Formula & Symmetry & Theory & Remark & Enthalpy of mixing ΔH_mix from the I41md end members In₂SSe₂ and Ga₂SSe₂ [meV per atom] \\
\hline
InGa₃S₂Se₄ & Cm & DFT-HSE06 & doubtful: it includes the strain energy of another functional's geometry & 0.565 \\